Within rev-vdW-DF2//PBE0-D3(BJ), the gas-phase reaction AlH(CH3)2 → AlH(CH2) + CH4 (remark: not checked against measurements) is found to have an enthalpy of reaction at 298 K of 242.0 kJ/mol.